[r2SCAN+rVV10] Cr5V4 (I4/mmm, No. 139): DOS near EF (about ±0.2 eV) = 0.733 states/eV per atom
[LDA] AlBTa (Cmcm, No. 63), (001) facet, film thickness 7.7 Å: DOS near EF (about ±0.2 eV) = 0.399 states/eV per atom
[PBEsol] Br6Fr2Nb (Fm-3m, No. 225), (111) facet, film thickness 12.4 Å: DOS near EF (about ±0.2 eV) = 1.223 states/eV per atom
[HISS] LaP2Rh2 (P4/nmm, No. 129), (100) facet, film thickness 12.5 Å: DOS near EF (about ±0.2 eV) = 0.224 states/eV per atom
[HSEsol] AuC2Nb4Si (P-6m2, No. 187), (11-20) facet, film thickness 4.8 Å: DOS near EF (about ±0.2 eV) = 0.258 states/eV per atom
[r2SCAN+rVV10+SOC] Au5Pd7 (C2/m, No. 12), (100) facet, film thickness 19.2 Å: DOS near EF (about ±0.2 eV) = 1.158 states/eV per atom
[PBEsol] AsN2PV4 (P-6m2, No. 187), (11-20) facet, film thickness 4.5 Å: DOS near EF (about ±0.2 eV) = 0.756 states/eV per atom
[r2SCAN] Bi3SbTe2 (C2/c, No. 15), (010) facet, film thickness 7.0 Å: DOS near EF (about ±0.2 eV) = 0.435 states/eV per atom
[HSEsol] Pd (R-3m, No. 166), (0001) facet, film thickness 4.5 Å: DOS near EF (about ±0.2 eV) = 1.351 states/eV per atom
[PBEsol] Mn6PdRh5 (Cmmm, No. 65), (010) facet, film thickness 12.7 Å: DOS near EF (about ±0.2 eV) = 0.882 states/eV per atom, DOS spin polarization near EF = 37.39 %, largest atomic spin magnetic moment = 3.874 μB
[r2SCAN] Cu2Pd2Sn (C2/m, No. 12), (001) facet, film thickness 13.6 Å: DOS near EF (about ±0.2 eV) = 0.391 states/eV per atom
[HSE06+D3(BJ)] Pt2Se8SnTa (Pm, No. 6), atomically thin sheet, layer count 2: DOS near EF (about ±0.2 eV) = 0.236 states/eV per atom